Computed values

CeAl3, thin (111)-oriented layer, thickness ~10 Å, Y replacing the outermost Ce atoms / LDA / density of electronic states g(E) within roughly 0.2 eV on either side of the Fermi level 1.033 states/eV per atom
(111)-oriented fluorite-type PtSn2 surface, 3.7 Å slab / PBE (remark: doubtful: it includes the strain energy of another functional's geometry) / γ_surf 0.55 J m-2
trigonal Zn3In2S6 (P3m1, trigonal), neutral V_{Zn} (site 3 of 3), 33-atom host supercell / optB88-vdW (remark: doubtful: the moment doesn't fit the electron count, so bands are partly filled on this k-mesh) / M_tot per cell 0.834 μB / highest spin moment of any atom 0.057 μB
(010)-oriented monoclinic In2AlP2As surface (Cm, monoclinic), 6.2 Å slab / PBE+D3 / electron affinity χ 4.53 eV
tetragonal MgRh2O4 (I41/amd, tetragonal) / HSE06 / computed widest gap in the density of states around EF 3.104 eV / computed gap between the highest occupied and lowest unoccupied levels 3.104 eV
rhombohedral InS (R3m, rhombohedral), ultrathin sheet, number of layers: 4 / vdW-DF-cx / computed energy band gap 0.94 eV [lab value: bulk InS (orthorhombic, Pnnm): band gap = 2.07 eV (4.2 K)]
tetragonal BaO2 (I4/mmm), (110) surface, 8.0 Å film / r2SCAN (remark: doubtful: the cell, or its vacuum, may be too small for this result) / computed energy band gap 2.89 eV
rhombohedral SrMgSe2 (R-3m, rhombohedral), -1.5% biaxial strain in the (0001) plane ({111} of the parent cubic lattice) / LDA / computed widest gap in the density of states around EF 2.378 eV / computed gap between the highest occupied and lowest unoccupied levels 2.378 eV
(010)-oriented orthorhombic Ga2AlAsSb2 surface (Imm2, orthorhombic), 8.6 Å slab / PBE / ionization potential 4.69 eV
MgIn2 (C2/m), (010) surface, 4.3 Å film / PBEsol / avg. NN distance rNN 3.102 Å / slab thickness between the outermost nuclei 2.086 Å / minimum interatomic distance 3.102 Å
(11-20)-oriented hexagonal TaPbSe2 surface (P-6m2, hexagonal), 3.5 Å slab / PBEsol (remark: doubtful) / density of electronic states g(E) within roughly 0.2 eV on either side of the Fermi level 0.576 states/eV per atom
SrAl4 (I4/mmm), neutral Al vacancy (5-fold site), 25-atom cell, Sr-rich / WC (remark: doubtful: it includes the strain energy of another functional's geometry) / E_f 0.61 eV